First-principles data

Compound & Space group & Case & Theory & Largest displacement of a host atom [Å] \\
\hline
fergusonite lanthanum niobate & C2/c, No. 15 & neutral vacancy on the O sublattice (VO) (4-fold site), 24 atoms per supercell & GGA-PBEsol & 0.129 \\
B20 cobalt monosilicide & P2₁3, No. 198 & neutral B interstitial defect (Bᵢ), 32 atoms per supercell & GGA-PBEsol & 0.301 \\
WC-type niobium nitride & - & neutral B interstitial defect (Bᵢ), 36 atoms per supercell & GGA-PBEsol & 0.075 \\
A15 niobium-germanium & Pm3̄n, No. 223 & neutral C interstitial defect (Cᵢ), 32 atoms per supercell & GGA-PBEsol & 0.544 \\
Cd3ZnS3Se & Ima2 & neutral O interstitial, 32-atom cell & GGA-PBEsol & 0.452 \\
laitakarite (Bi4Se3) & R-3m & neutral C interstitial, 28-atom cell & PBE+D3(BJ) & 0.978 \\
CaAgP & P-62m & neutral Ca interstitial, 27-atom cell & GGA-PBE & 1.410 \\
WIr3O8 & Cmmm & neutral H interstitial, 24-atom cell & GGA-PBE & 0.302 \\
TeSe & C2 & neutral O interstitial, 36-atom cell & GGA-PBE & 0.335 \\
In₄PAs₃ & Pmm2, No. 25 & neutral F interstitial defect (Fᵢ), 32 atoms per supercell & DFT-LDA & 0.198 \\
Al₄SiO₈ & C2/m, No. 12 & neutral O self-interstitial (Oᵢ), 26 atoms per supercell & GGA-PBE & 0.794 \\
InBP2 & R3m & neutral H interstitial, 28-atom cell & r2SCAN meta-GGA & 0.761 \\
Zn₃CS & R32, No. 155 & neutral C self-interstitial (Cᵢ), 30 atoms per supercell & GGA-PBE & 1.571 \\
zirconium rhenium silicide (ZrReSi) & P31m, No. 157 & neutral H interstitial defect (Hᵢ), 27 atoms per supercell & r2SCAN meta-GGA & 0.067 \\
ScSbSeTe2 & R3m & neutral Te interstitial, 35-atom cell & PBE+D3(BJ) & 1.383 \\
TiS2 & P-3m1 & neutral H interstitial, 27-atom cell & PBE+D3(BJ) & 0.116 \\
Pt₄SSe₃Te₄ & P3m1, No. 156 & neutral Cu interstitial defect (Cuᵢ), 36 atoms per supercell & PBE+D3(BJ) & 0.153 \\
anatase iridium oxide & I4₁/amd, No. 141 & neutral Ir self-interstitial (Irᵢ), 30 atoms per supercell & r2SCAN meta-GGA & 0.976 \\
zinc-blende indium arsenide & F4̄3m, No. 216 & neutral In self-interstitial (Inᵢ), 32 atoms per supercell & GGA-PBEsol & 0.148 \\
silver aluminum gallium telluride (Ag₂AlGaTe₄) & I4̄, No. 82 & neutral Al self-interstitial (Alᵢ), 32 atoms per supercell & r2SCAN meta-GGA & 2.318 \\
scandium aluminum nitride (Sc₃AlN₄) & P4/mmm, No. 123 & neutral O interstitial defect (Oᵢ), 32 atoms per supercell & GGA-PBEsol & 0.685 \\
hafnium tungsten nitride (HfWN₂) & P6̄m2, No. 187 & neutral N self-interstitial (Nᵢ), 36 atoms per supercell & GGA-PBE & 0.154 \\
Al₃PAs₂ & Imm2, No. 44 & neutral Li interstitial defect (Liᵢ), 30 atoms per supercell & GGA-PBE & 0.067 \\
In4GaAlN6 & P3m1 & neutral Al interstitial, 36-atom cell & DFT-LDA & 0.527 \\